{"compound": "orthorhombic Li3AlAs2", "space_group": "Ibam", "method": "HSE06", "calculated minimum direct energy gap [eV]": 2.00, "calculated fundamental gap including spin–orbit effects [eV]": 1.67}
{"compound": "ZnRh2Te4", "space_group": "Fd-3m", "method": "HSE06", "calculated E_gap [eV]": 0.5}
{"compound": "K2LiNbS4", "space_group": "P-1", "method": "r²SCAN+rVV10", "mean atoms-in-molecules (AIM) basin volume for K [Å³]": 22.0, "mean atoms-in-molecules (AIM) basin volume for Li [Å³]": 3.7, "mean atoms-in-molecules (AIM) basin volume for Nb [Å³]": 14.3, "mean atoms-in-molecules (AIM) basin volume for S [Å³]": 36.6}
{"compound": "orthorhombic BaMgPt", "space_group": "Pnma", "method": "r²SCAN", "real permittivity ε′ at 633 nm": -5.9, "imaginary part of the dielectric function at 633 nm": 11}
{"compound": "rhombohedral Ba2Mn2PuN6", "space_group": "R-3m", "method": "r²SCAN", "largest magnetic moment from the spin density integrated over an atomic sphere [μ_B]": 3.52}
{"compound": "tetragonal NaAgPo", "space_group": "P4/nmm", "method": "r²SCAN+rVV10", "principal EFG component V_zz at the Po site [×10²¹ V/m²]": 23.5, "(V_xx − V_yy)/V_zz at the Po site": 0.00}
{"compound": "orthorhombic RuCu5Zn6", "space_group": "Immm", "method": "r²SCAN", "real permittivity ε′ at 633 nm": -14, "imaginary part of the dielectric function at 633 nm": 17}
{"compound": "monoclinic Cs2SiTe2S", "space_group": "C2/m", "method": "r²SCAN+rVV10", "formation energy [eV per atom]": -1.0}
{"compound": "monoclinic Ba2Ca3Pt2", "space_group": "C2/m", "method": "r²SCAN", "elastic stiffness constant C46 [GPa]": -2.9}
{"compound": "rhombohedral MgMnCl4", "space_group": "R-3m", "method": "r²SCAN+U+rVV10", "mean atoms-in-molecules (AIM) basin volume for Mg [Å³]": 5.5, "mean atoms-in-molecules (AIM) basin volume for Mn [Å³]": 11.1, "mean atoms-in-molecules (AIM) basin volume for Cl [Å³]": 29.5}
{"compound": "tetragonal LaMnCoGe2", "space_group": "I-4m2", "method": "r²SCAN", "Bader partial charge averaged over La sites [e]": 1.49, "Bader partial charge averaged over Mn sites [e]": 0.48, "Bader partial charge averaged over Co sites [e]": -0.16, "Bader partial charge averaged over Ge sites [e]": -0.91}
{"compound": "NiPd2Zn", "space_group": "I4/mmm", "method": "r²SCAN", "on-site magnetic moment m_Ni [μ_B]": 0.91, "on-site magnetic moment m_Pd [μ_B]": 0.12}